First-principles data

Calculations on ordered Mg$_{0.5}$Zn$_{0.5}$O (P4/mmm, no. 123) (ε$_{biax}$ = -1.2% in the (001) plane) with PBEsol yield an elastic modulus C$_{33}$ of 264.2 GPa, an elastic modulus C$_{44}$ of 109.7 GPa, a strain energy of 3.086 meV atom⁻¹, an avg. in-plane stress (+ = tension) of -3.775 GPa, a ν$_{VRH}$ of 0.270 and a longitudinal sound speed in the polycrystalline material of 7.697 km s⁻¹.
Calculations on C15 Al$_2$Sc (Fd$\bar{3}$m, no. 227) with LDA yield a density of states N(E) averaged over approximately E$_F$ ± 0.2 eV of 0.613 states/eV per atom.
Calculations on rock salt strontium sulphide (Fm$\bar{3}$m, no. 225) (+1% [001] uniaxial strain, lateral dimensions fixed) with PBEsol yield a reciprocal of the direction-averaged inverse hole effective mass of 0.505 m_0, a strain energy of 0.940 meV atom⁻¹ and a uniaxial stress σ (positive in tension) of 1.153 GPa.
With r2SCAN, we obtain for β-lithium aluminide (Fd$\bar{3}$m, no. 227) (+3% strain applied along the [111] axis) (remark: doubtful) a ħω_p,ab of 2.456 eV.
With AM05, we obtain for Au$_2$PdSn intermetallic (P$\bar{6}$m2, no. 187) a density of states N(E) averaged over approximately E$_F$ ± 0.2 eV of 0.472 states/eV per atom and an average Fermi velocity of 6.860 10⁵ m/s.
Calculations on NiAs-type scandium monotelluride (P6$_3$/mmc, no. 194) (-2.4% strain applied along the [0001] axis) with PBEsol yield a bulk resistivity × MFP, basal plane of 25.03 10⁻¹⁶ Ω m², a ρλ along the c-axis of 12.51 10⁻¹⁶ Ω m², a strain energy of 2.291 meV atom⁻¹ and a uniaxial stress σ (positive in tension) of -1.171 GPa.
With r2SCAN, we obtain for Zr3HfN4 (Cmmm) (remark: without LO-TO splitting) an ω$_{max}$(Γ) of 508 1/cm.
Calculations on rock salt sodium iodide with PBEsol yield a CBM effective mass of 0.26 m_0.